Computed values

* rhodium interstitial in hydrogenated silicon nitride glass (SiN:H), 20 at.% hydrogen, in charge state 0, mean value across supercells: r2SCAN (remark: the glass is a bond-switching model) Q_Bader(Rh) at the saddle point of the migration path -0.02 e, total magnetic moment at the transition state of migration 1 μ_B, d_min(Rh–X), X = any atom, migration saddle point 1.87 Å, E_strain(TS) of the amorphous host, migration 2.34 eV